At the BEEF-vdW level, the (001) nickel metasilicate surface (C2/c, monoclinic) (9.7 Å thin film) (remark: doubtful: it includes the strain energy of another functional's geometry) shows a specific surface energy of 1.04 J m⁻².
According to rev-vdW-DF2, the (11-20) surface of YNi2Ga (R-3m) (12.3 Å film) (remark: doubtful: it includes the strain energy of another functional's geometry) has a specific surface energy of 1.67 J m⁻².
At the vdW-DF2 level, the (001) Y₃Pt surface (Pnma, orthorhombic) (16.1 Å thin film) (remark: doubtful: it includes the strain energy of another functional's geometry) shows a specific surface energy of 1.05 J m⁻².
According to PBEsol, the (100) SrLaSi₄ surface (I4̄m2, tetragonal) (8.7 Å thin film) has a specific surface energy of 1.06 J m⁻².